DFT results

oxygen vacancy near the a-Al2O3/a-InGa3Zn2O8 interface, 0.7 Å into the amorphous Al2O3 from interface 1, at a site bonded to 3 Al | HISS (remark: one site in one model; shallow levels aren't counted; a lower structure may be missing) | thermodynamically stable charge state for all Fermi levels in the gap of amorphous InGa3Zn2O8: 2 e